Calculated properties

When an Al dopant on a La site in A-type La₂O₃ (+1 charge state, S = 1/2, symmetry close to Cs) is calculated with HSE06 hybrid DFT, the net spin on all the Al atoms is 0.00 electrons, the net spin on all the La atoms is -0.01 electrons and the net spin on all the O atoms is 1.01 electrons.
We ran r2SCAN on HSE06 geometries on a La dopant on an Al site in α-Al₂O₃ (#167) (defect charge +1, electron spin 1/2, point symmetry ~C1) and found that its net spin on all the Al atoms is -0.01 electrons, its net spin on all the La atoms is 0.04 electrons and its net spin on all the O atoms is 0.98 electrons.
When a Cl dopant on a N site in 2H-AlN (-1 charge state, S = 1/2, symmetry close to Cs) is calculated with PBEsol on HSE06 geometries, the net spin on all the Al atoms is 0.66 electrons, the net spin on all the Cl atoms is 0.07 electrons and the net spin on all the N atoms is 0.27 electrons.
When Al on Si's site next to interstitial H in β-Si3N4 (P63/m) (charge -1, spin 1/2, about Cs symmetry) is calculated with DD-PBE0 on HSE06 geometries (remark: this charge is never the stable one), the net spin on all the Al atoms is 0.00 electrons, the net spin on all the H atoms is 0.80 electrons, the net spin on all the N atoms is 0.20 electrons and the net spin on all the Si atoms is 0.00 electrons.
When Al on Si's site next to interstitial H in Si2N2O (Cmc21) (charge -1, spin 1/2, about C1 symmetry) is calculated with HSE06 hybrid DFT (remark: this charge is never the stable one), the net spin on all the Al atoms is 0.00 electrons, the net spin on all the H atoms is 0.85 electrons, the net spin on all the N atoms is 0.10 electrons, the net spin on all the O atoms is 0.05 electrons and the net spin on all the Si atoms is 0.00 electrons.
When a defect pair of an Al dopant on a Ti site and a vacant O site in rutile (TiO₂) (defect charge 0, electron spin 1/2, point symmetry ~C1) is calculated with PBEsol on HSE06 geometries, the net spin on all the Al atoms is 0.00 electrons, the net spin on all the O atoms is 0.04 electrons and the net spin on all the Ti atoms is 0.96 electrons.
When a defect pair of Al at a substitutional site and In at a substitutional site in diamond cubic Si (q = -1, S = 1/2, approximately C_3v symmetry) is calculated with r2SCAN on HSE06 geometries, the net spin on all the Al atoms is 0.27 electrons, the net spin on all the In atoms is 0.24 electrons and the net spin on all the Si atoms is 0.49 electrons.
We ran PBEsol on HSE06 geometries on Al on Hf's site next to a vacancy of O in monoclinic HfO2 (P21/c) (charge 0, spin 1/2, on the O site with 3 Hf at a mean 2.08 Å, about C1 symmetry) and found that its net spin on all the Al atoms is 0.07 electrons, its net spin on all the Hf atoms is 0.57 electrons and its net spin on all the O atoms is 0.36 electrons.